Simulation summary

r2SCAN+rVV10 predicts that As (space group Cmce) has an electron occupation of the 4s subshell per arsenic atom of 1.8, a mean energy of the filled arsenic 4s states measured from the Fermi level of -11.01 eV, an electron occupation of the 4p subshell per arsenic atom of 3.2 and a mean energy of the filled arsenic 4p states measured from the Fermi level of -3.89 eV.